Computed values

## gaseous TiCl3(CO), name: carbonyltrichlorotitanium
ωB97M-V//ωB97X-D3(BJ) results
remark: not checked against measurements
adiabatic ionisation energy: 8.32 eV

## amorphous 2:1:1 indium-gallium-zinc oxide, O atom (bonded to 2 In and 2 Zn; 2.84 Å from the defect) at interstitial H (charge -1; as H on metal; nearest metals Zn at 1.7 Å, In at 1.9 Å, In at 2.6 Å, Zn at 2.7 Å and In at 3.0 Å)
HSE06 on r²SCAN geometries results
remark: such values missed their lab check; a learned potential made the glass; usually not the lowest form at this charge
C_Q(¹⁷O): -2.77 MHz

## reaction hfac* + O* → CF3C(O)CC(CF3)O* + OH* on Rh(211), hfac: hexafluoroacetylacetonate
rev-vdW-DF2 results
remark: the barrier may be too low, as DFT didn't follow the whole path
dTS(C-H), breaking bond: 1.48 angstrom
length of the forming H-O bond in the transition state: 1.16 angstrom
magnitude of the TS imaginary frequency with the slab atoms held fixed: 945 1/cm
net Bader charge of the adsorbate at the transition state: -1.43 e
ZPVE correction to the forward barrier height: -0.15 eV

## amorphous 1:1:2 indium-gallium-zinc oxide, Ga atom (bonded to 4 O; 3.43 Å from the defect) at an O vacancy (charge +2; the missing O was bonded to 1 In and 2 Ga; nearest metals In at 2.2 Å, Ga at 3.0 Å, Ga at 3.0 Å, Zn at 3.1 Å and Ga at 3.4 Å)
LAK on r²SCAN geometries results
remark: such values missed their lab check; a learned potential made the glass
⁷¹Ga quadrupole coupling C_Q (eQV_zz/h): 21.3 MHz

## gaseous Ge(hmds), name: (bis(trimethylsilyl)amido)germanium
binary-encounter-Bethe (BEB) theory on Hartree-Fock orbitals with an ωB97M-V threshold results
remark: not checked against measurements
total electron-impact ionization cross section at 8 eV: 0.686 Å²
total electron-impact ionization cross section at 10 eV: 1.28 Å²
total electron-impact ionization cross section at 12 eV: 2.21 Å²
total electron-impact ionization cross section at 15 eV: 4.78 Å²
total electron-impact ionization cross section at 20 eV: 11.6 Å²
total electron-impact ionization cross section at 30 eV: 20.9 Å²

## SiH(NMe2)3 adsorbed on bare cubic TaN(100), distorted, coverage 0.65 per nm², intact
rev-vdW-DF2 results
remark: the same calculation in r2SCAN+rVV10 missed its lab check; the thin slab distorts; the surface is metastable, as it has a lower form
adsorption energy E_ads (negative = exothermic): -2.09 eV

## amorphous 1:2:1 indium-gallium-zinc oxide, O atom (neighbours Ga at 1.82 Å (which has 4 O), Ga at 1.84 Å (5 O), Zn at 2.05 Å (5 O)), quenched, defect-free, sample ID 3, 1 eV broadening applied, energy calibrant: measured ZnO peak
r²SCAN with half a core hole results
remark: such values missed their lab check; a learned potential made the glass
oxygen K-edge XAS onset (0.25 Mb cross-section threshold): 532.58 eV
centroid energy of the O K-edge absorption spectrum between 528 and 548 eV: 539.46 eV
X-ray absorption peak energy Ep (O K edge, 1st of 4 peaks): 534.7 eV
hν at the 2nd of 4 O K-edge absorption maxima: 539.8 eV
O K-edge XANES peak position (peak 3 of 4): 543.1 eV
O K-edge NEXAFS peak position (4th of 4): 546.3 eV

## a free-standing (111) film of 5 cation layers cut from polar orthorhombic (Pca21) HfO2, polar axis c, with 3 HCl taken up on each face per 45 Å² cell
r²SCAN+rVV10 results
remark: not checked against measurements
cation sublattice layer spacing L1–L2 (L1 at the positive face of the polarization P): 2.867 angstrom
cation sublattice layer spacing L2–L3 (L1 at the positive face of the polarization P): 2.977 angstrom
cation sublattice layer spacing L3–L4 (L1 at the positive face of the polarization P): 2.966 angstrom
cation sublattice layer spacing L4–L5 (L1 at the positive face of the polarization P): 3.011 angstrom

## CHCCHCHCCH adsorbed on Mo(111)
detailed balance with unit sticking on rev-vdW-DF2 results
remark: this method missed its lab check on binding energies
lg(k_des/s⁻¹) at T = 200 °C: -57.8
lg(k_des/s⁻¹) at T = 300 °C: -44.1
lg(k_des/s⁻¹) at T = 400 °C: -34.5

## gaseous Cu(EtCp)
ωB97M-V//PBE0-D3(BJ) results
ground-spin-state multiplicity: 1

## one He atom on defective freestanding ML 1H-WS2 (single S vacancy in the top plane)
RPBE-D3(0) on r²SCAN+rVV10 geometries results
remark: r2SCAN+rVV10 missed its lab check on the few such cases measured; partly strain, at r2SCAN+rVV10's lattice constant
permeation TS energy (gas-phase reference): 5.86 eV
barrier to pass through the sheet from its physisorption well on the upper side: 5.90 eV

## CF adsorbate on a hydroxylated monoclinic ZrO2(-111) surface with a bridging OH coverage of 4.5 per nm², coverage 0.75 per nm², reacted: split into CO (with O from the surface, on Zr) and F (on Zr), 1 C-F bond opened
rev-vdW-DF2//r²SCAN+rVV10 results
remark: not checked against measurements; other products may be lower
reactive adsorption energy relative to the gas-phase molecule (negative = exothermic): -3.62 eV